1. clean Si(001)-(2×1) with one Ga atom in the nearest equivalent top-layer site not bonded to the reaction site, reaction Si2H6(g) → Si2H5* + H* (dissociative adsorption) at the two atoms of one dimer (bare Si and bare Si), A = 2.36 nm² per surface cell: rev-vdW-DF2//r2SCAN+rVV10 (remark: not checked against measurements) E_ads before reaction (negative = bound) -0.55 eV, reaction energy ΔE, separated reactants → product -2.33 eV
2. WSi2 (I4/mmm), randomly placed interstitial O atoms, 5.8 per 100 lattice sites, atoms at rest, averaged over directions: r2SCAN + Kubo-Greenwood on PBEsol geometries (remark: not checked against measurements; over 15% unsure, as the sampled cells differ; the extrapolation to zero broadening is over 20% unsure; the cells have too few levels near the Fermi level for a sure extrapolation; the host has few or slow carriers, so it may be off severalfold) residual (zero-temperature) resistivity 286 μΩ·cm, specific residual resistivity of the defects ρ0/c 49 μΩ cm per % of sites
3. S substituting for Si at the coincidence interface of tetragonal WSi2(110) with Si-terminated 3C-SiC(111), one solute per 0.71 nm² of interface, lattice-matched at 4:9 surface cells with a 0.2° twist, mismatch strain of -1.7% and -2.5% taken up by SiC: r2SCAN (remark: this method missed its lab check; an idealized interface, with no sites tried inside the SiC) free-surface minus interface segregation energy per solute atom (Rice-Wang, negative = embrittling), with the solute on the WSi2 fracture surface -0.35 eV, areal change in work of separation caused by the solute (negative if embrittling), solute on the WSi2 fracture surface -0.08 J/m²
4. amorphous indium gallium oxide with an atomic In:Ga ratio of 3:1, O atom (bonded to 2 In and 1 Ga at 1.92 to 2.14 Å), pristine, quenched model 4: HSE06 on r2SCAN geometries (remark: such values missed their lab check; a learned potential made the glass) ¹⁷O quadrupole coupling C_Q (eQV_zz/h) 5.86 MHz
5. *CH3CHCHC(CH3)O → *CH3CCHC(CH3)O + *H on the Al/Ir-terminated IrAl(110) facet: rev-vdW-DF2 (remark: this method missed its lab check) energy barrier for the surface reaction from the adsorbed initial state 0.82 eV, ETS relative to the gas-phase reactant -1.10 eV
6. germanium (100)-(2×1) surface with one OH group and one hydrogen atom per dimer and the groups lined up on one side of the row, band of the Ge-H stretch of GeH bonded to three Ge (one mode per cell) at the reacting site after the step O-H* + MoO2Cl2 → O-MoO2Cl* + HCl, in-plane cell area of 1.3 nm²: r2SCAN+rVV10 (remark: the product may have lower forms) average length of the stretching bonds 1.535 angstrom, interatomic force constant along the bond axis, from the Cartesian Hessian 15.7 eV/Å²
7. amorphous Si3N4 film surface with NH2 and NH site densities of 4.3 and 4.3 nm⁻², respectively, reaction [C2H3O2]* + Hf(OtBu)4 → OtBu* + [C2H3O2]Hf(OtBu)3 (Hf(OtBu)4 = tetrakis(tert-butoxo)hafnium) at a full inhibitor layer of acetic acid (bound by AcOH + NH2* → C2H3O2* + NH3; 4.3 per nm²), less one molecule per cell,, 1.16 nm² surface unit cell, gas-phase pressure of 10 Pa: transition-state theory on r2SCAN+rVV10 (remark: not checked against measurements; an unconfirmed saddle; crowded by its periodic images; its edge-sharing tetrahedra may be unusually reactive; one patch of a glass that a learned potential made; the slab has a lower form; with estimated vibrations) log10 of net reaction events per site per second at 150 °C, disregarding competing reactions -31.5, log10 of net reaction events per site per second at 250 °C, disregarding competing reactions -27.0, log10 of net reaction events per site per second at 350 °C, disregarding competing reactions -23.9
8. In2O3 in the amorphous phase, O atom (bonded to 4 In; 3.47 Å from the defect) at an O vacancy (charge 0; the missing O was bonded to 4 In; nearest metals In at 1.6 Å, In at 1.8 Å, In at 2.4 Å, In at 2.5 Å and In at 3.7 Å): LAK on r2SCAN geometries (remark: such values missed their lab check; a learned potential made the glass; the sign means little, as η is near 1) ¹⁷O quadrupole coupling C_Q (eQV_zz/h) -2.56 MHz
9. rock-salt Al0.75Sc0.25N doped with 2.08 at.% Gd (cation basis), no applied stress, one SQS realization with cell contents Al35Sc12GdN48: HSE06 on r2SCAN+rVV10 geometries (remark: this method missed its lab check; 4f levels left out) theoretical energy band gap (counting any defect levels) 2.6 eV
10. a free-standing (001) film of 6 cation layers cut from tetragonal (P42/nmc) HfO2, indexed on a 3.6 × 3.6 × 5.2 Å cell, with 1 × (O added as a peroxide) on each face per 25 Å² cell: one-shot HSE06 on r2SCAN+rVV10 orbitals and geometries (remark: not checked against measurements; it may have no barrier to the lower form; only metastable; the k-mesh can miss a band edge) IP (surface with the higher vacuum level) 8.37 eV, lower of the two faces' vacuum levels minus the valence band edge energy 8.26 eV, EA (higher-vacuum-level surface) 2.53 eV, lower-vacuum-level-side electron affinity 2.43 eV, theoretical energy band gap (counting any surface states) 5.8 eV
11. melt-quenched amorphous InGaZnO4 (quench rate 3 K/ps), In atom (bonded to 6 O at 2.10 to 2.23 Å), pristine, quenched model 5: r2SCAN with semicore states (remark: such values missed their lab check, which had only other elements; a learned potential made the glass) indium-115 quadrupolar coupling C_Q -148 MHz
12. V_O with added H near the a-HfO2/a-InGaZn4O7 interface, 0.1 Å deep in a-InGaZn4O7, measured from interface 2: r2SCAN (remark: one site in one model; the passivant doesn't stay bonded at the defect; its depth differs with its charge; this method missed its lab check) O–H bond length in charge state +3 0.967 angstrom, oxygen–hydrogen harmonic stretching wavenumber, charge state +3 3737 cm-1, anharmonic O–H stretching frequency, charge state +3 3560 cm-1, harmonic ν(O-D) at q = +3 2720 cm-1, anharmonically corrected O-D stretch wavenumber for charge state +3 2626 cm-1